DFT results

We ran rev-vdW-DF2 on SiH2CH3* on Ru(0001) (remark: a bond is so stretched that an adsorbate may be little more than its pieces) and found that its net Bader charge on the adsorbate is 0.33 e, its work function change on adsorption (one adsorbate per 1.02 nm²) is -0.59 eV and its highest harmonic wavenumber of the adsorbate is 3034 cm-1.